First-principles data

Within rev-vdW-DF2, the band of the antisymmetric C-H stretch of CH3 bonded to C (2 modes per cell) at the reacting site after the step O-H* + Hf(MeCp)2Me(OMe) → O-Hf(MeCp)Me(OMe)* + MeCpH on α-cristobalite SiO2(101) with 4.9 single silanols per nm² (1.6 nm² cell) (remark: such values missed their lab check in r2SCAN+rVV10; the product may have lower forms) is found to have a harmonic wavenumber (intensity-weighted mean) of 3007 cm-1.